Computed values

HISS predicts that a Si dangling bond (backed by two Si and one Ge, a model of the Pb1 centre) near the interface of SiO2/Si0.5Ge0.5(001) strained to Si (1.0 Å into the Si0.5Ge0.5 from interface 1, total charge +1, reaction: Si-H + H on an anion → bare Si + H2) (remark: one path at one site in one model; the reactants have a lower arrangement; the same calculation in HSE06 missed its lab check) has an initial state energy (E_IS) with respect to the isolated neutral DB, gaseous H2 and a hole at the Si0.5Ge0.5 valence band edge of 0.19 eV.